DFT results

According to HISS, Mo2CrRuN4(10-10) surface (P-3m1) (t_film = 4.9 Å) (remark: doubtful: it includes the strain energy of another functional's geometry) has a surface energy of 1.97 J/m².
According to GGA-PBEsol, Hf7PdN8 (P1) (dopant pair: middle) (remark: doubtful: a label or description may not fit the structure that was computed) has a DOS within ~0.4 eV of E_F of 0.234 states/eV per atom and a pair interaction energy (negative = attractive) of -0.481 eV.
At the GGA-PBEsol level, the (11-20) surface of FeCo6Pd (P3m1) (6.3 Å film) shows a mean distance to the closest neighbouring atom of 2.388 Å, a geometric slab thickness excluding atomic radii of 5.617 Å and a closest atom–atom distance of 2.342 Å.
According to TM, a neutral vacant oxygen site (3-fold site) in a sheet of AgSeO3 (20-atom host supercell) (remark: doubtful) has a work function of 5.72 eV.
According to HSE, Co8Ni2Pt (C2/m) has a calculated band gap of 0.00 eV.
According to BEEF-vdW, a neutral vacant tellurium site (site 4 of 5) in MgCd5STe5 (P3m1) (36-site supercell, all Δμ = 0 relative to the elemental phases) (remark: doubtful: it includes the strain energy of another functional's geometry) has a defect formation enthalpy ΔH_f of 1.76 eV.
According to vdW-DF-cx, Hg substituting for Ga in Nb4InGaB2 (P-6m2) (1 in 4) has a DOS within ~0.4 eV of E_F of 0.376 states/eV per atom.
According to GGA-PBEsol, the (010) surface of PbTiO3 (C2/m) (3.8 Å film) has a CBM depth below vacuum of 2.61 eV.
According to r²SCAN, Ni6Ga8Al(10-11) surface (R-3) (t_film = 11.1 Å) has a surface energy of 1.76 J/m².
At the GGA-PBEsol level, a substitutional nitrogen impurity at the oxygen site (site 8 of 9) in La4Y2O9 (P1) (substituted fraction x = 1/18) (remark: doubtful: it relaxed to a cell whose proportions differ from the given one's by over 8%) shows a total magnetization of the cell of 1 μB and a maximum local spin moment of 0.602 μB.
According to GGA-PBEsol, ScZrRuCo(1 1 0) surface (F-43m) (t_film = 8.9 Å) has a DOS within ~0.2 eV of E_F of 0.844 states/eV per atom.
At the r²SCAN+D3(BJ)-ATM level, α-PbO2-type tin dioxide(1 1 0) surface (Pbcn) (t_film = 7.3 Å) shows a CBM depth below vacuum of 5.57 eV. When SnO2 (P42/mnm) is measured, the electron affinity is 4.8 eV.